DFT results

crystal; symmetry; theory; volume [A^3/atom]
PbCd6S3Se4; R3m; PET-OMAD-S (machine-learned potential); 22.0
CsVCl6; C2/m; DFT-HSE06; 33.6
BaSrAgAs; F-43m; PET-MAD-S 1.6 (machine-learned potential); 30.6
CuCdZn5O7; R3m; DFT-PBEsol; 12.3